Calculated properties

ScAuAl2 [Cmcm, orthorhombic] / r²SCAN / ratio of the second-largest to the largest principal plasma energy: 0.92 / solar absorptance of a flat surface: 44 % / visible light transmittance of a film 10 nm thick: 19 % / localised surface plasmon Q factor (−ε_1/ε_2) for 633 nm light: 0.00 / R(633 nm): 56 % / reflectance contrast between polarisations at 633 nm: 10 points
ordered HgTe0.8Se0.2 [R3m, rhombohedral] / r2SCAN+rVV10 (remark: only rough, in a semimetal) / ratio of the second-largest to the largest principal plasma energy: 1
Pt5HgP [P4/mmm] / r²SCAN / ratio of the second-largest to the largest principal plasma energy: 1 / solar absorptance of a flat surface: 37 % / visible light transmittance of a film 10 nm thick: 17 % / localised surface plasmon Q factor (−ε_1/ε_2) for 633 nm light: 0.11 / R(633 nm): 62 % / reflectance contrast between polarisations at 633 nm: 5 points
Mn2Fe3Al4 [P-3m1, trigonal] / r²SCAN / ratio of the second-largest to the largest principal plasma energy: 0.99 / solar absorptance of a flat surface: 42 % / visible light transmittance of a film 10 nm thick: 35.6 % / localised surface plasmon Q factor (−ε_1/ε_2) for 555 nm light: 0.00 / R(555 nm): 42 % / reflectance contrast between polarisations at 555 nm: 5 points
KBaGa [Cmcm, orthorhombic] / r²SCAN / ratio of the second-largest to the largest principal plasma energy: 0.98 / solar absorptance of a flat surface: 52 % / visible light transmittance of a film 10 nm thick: 63 % / localised surface plasmon Q factor (−ε_1/ε_2) for 633 nm light: 0.40 / R(633 nm): 43 % / reflectance contrast between polarisations at 633 nm: 10 points
V4SiC2 [Cmcm] / r²SCAN / ratio of the second-largest to the largest principal plasma energy: 0.92 / solar absorptance of a flat surface: 42 % / visible light transmittance of a film 10 nm thick: 24 % / localised surface plasmon Q factor (−ε_1/ε_2) for 633 nm light: 0.04 / R(633 nm): 56 % / reflectance contrast between polarisations at 633 nm: 8 points
MnIr2 [Cm] / r²SCAN / ratio of the second-largest to the largest principal plasma energy: 0.74 / solar absorptance of a flat surface: 33 % / visible light transmittance of a film 10 nm thick: 12 % / localised surface plasmon Q factor (−ε_1/ε_2) for 633 nm light: 0.08 / R(633 nm): 64 % / reflectance contrast between polarisations at 633 nm: 5 points
Tb4Zn3Al [Im-3m, cubic] / r²SCAN / ratio of the second-largest to the largest principal plasma energy: 1 / solar absorptance of a flat surface: 47 % / visible light transmittance of a film 10 nm thick: 22 % / localised surface plasmon Q factor (−ε_1/ε_2) for 633 nm light: 0.00 / R(633 nm): 52 % / reflectance contrast between polarisations at 633 nm: 0 points
V2SnC MAX phase / r²SCAN / ratio of the second-largest to the largest principal plasma energy: 1 / solar absorptance of a flat surface: 43 % / visible light transmittance of a film 200 nm thick: 0.00 % / localised surface plasmon Q factor (−ε_1/ε_2) for 555 nm light: 0.00 / R(555 nm): 44 % / reflectance contrast between polarisations at 555 nm: 5 points
Ti4SiC2 [Cmcm, orthorhombic] / r²SCAN / ratio of the second-largest to the largest principal plasma energy: 0.63 / solar absorptance of a flat surface: 49 % / visible light transmittance of a film 10 nm thick: 24 % / localised surface plasmon Q factor (−ε_1/ε_2) for 633 nm light: 0.00 / R(633 nm): 44 % / reflectance contrast between polarisations at 633 nm: 1 points
YZrN [P-6m2, hexagonal] / r²SCAN / ratio of the second-largest to the largest principal plasma energy: 1 / solar absorptance of a flat surface: 50 % / visible light transmittance of a film 10 nm thick: 31 % / localised surface plasmon Q factor (−ε_1/ε_2) for 633 nm light: 0.00 / R(633 nm): 46 % / reflectance contrast between polarisations at 633 nm: 7 points
U2NiGe2 [C2/m] / r²SCAN / ratio of the second-largest to the largest principal plasma energy: 0.81 / solar absorptance of a flat surface: 45 % / visible light transmittance of a film 10 nm thick: 21 % / localised surface plasmon Q factor (−ε_1/ε_2) for 633 nm light: 0.00 / R(633 nm): 52 % / reflectance contrast between polarisations at 633 nm: 1 points